First-principles data

According to rev-vdW-DF2, P_ad on Rh(100) has a total net Bader charge summed over the adsorbate atoms of 0.07 e, a ΔΦ_ads at an area of 1.16 nm² per adsorbate of 0.02 eV and a highest-frequency harmonic mode of the adsorbate of 275 cm-1.
At the rev-vdW-DF2 level, Rh(CH2CHCH2)(CO)2 adsorbed on Si-terminated MnP-type RhSi(011) (axes b < a < c) precovered with 12.6 Si per nm² (1.58 nm² cell) (remark: an adsorbed state may be short-lived; the search may have missed a lower arrangement of the layer) shows a total net Bader charge summed over the adsorbate atoms of -1.03 e, a ΔWF on adsorption of -0.12 eV and a highest-frequency harmonic mode of the adsorbate of 3113 cm-1.
According to r²SCAN+rVV10, aniline adsorbed on bare amorphous Al2O3 (coverage 0.90 per nm², intact) (remark: one small patch, and a learned potential made the glass) has a q_ads (Bader, net) of 0.03 e and a shift in the local vacuum level above the surface upon adsorption of -1.25 eV.
According to rev-vdW-DF2, Si2Cl6 adsorbed on Si-terminated C54-TiSi2(111) precovered with 3.7 CH3CH(CH3)O per nm² (1.36 nm² cell) (remark: the surface itself rearranges) has a total net Bader charge summed over the adsorbate atoms of -0.02 e, a ΔWF on adsorption of 0.10 eV and a highest-frequency harmonic mode of the adsorbate of 591 cm-1.
According to rev-vdW-DF2, SiH3SiH2 adsorbed on Mo(110) precovered with 2.3 (Cp) per nm² (1.75 nm² cell) (remark: an adsorbate has partly split; an adsorbed state may be short-lived) has a total net Bader charge summed over the adsorbate atoms of -0.99 e, a ΔWF on adsorption of 0.28 eV and a highest-frequency harmonic mode of the adsorbate of 2077 cm-1.
At the rev-vdW-DF2 level, Ni(PF3) adsorbate on NiAl(100), Al-terminated shows a total net Bader charge summed over the adsorbate atoms of -2.03 e, a ΔΦ_ads at an area of 1.0 nm² per adsorbate of 0.72 eV and a highest-frequency harmonic mode of the adsorbate of 815 cm-1.
At the rev-vdW-DF2 level, HCOOH adsorbed on the (111) face of iridium already covered with 1.9 cyclopentadienyl ligands per square nanometer (A = 1.61 nm²) (remark: the layer has a lower arrangement that the search missed) shows a total net Bader charge summed over the adsorbate atoms of -0.05 e, a ΔWF on adsorption of -0.19 eV and a highest-frequency harmonic mode of the adsorbate of 2976 cm-1.
At the rev-vdW-DF2 level, WCl6_ad on the Si-terminated (112) facet of tetragonal WSi2 in the presence of 14.5 preadsorbed silicon atoms per nm² (A = 1.24 nm²) (remark: the layer rearranges into a lower form than its reference; an adsorbed state may be short-lived; the search may have missed a lower arrangement of the layer) shows a total net Bader charge summed over the adsorbate atoms of -1.23 e, a ΔWF on adsorption of 0.67 eV and a highest-frequency harmonic mode of the adsorbate of 382 cm-1.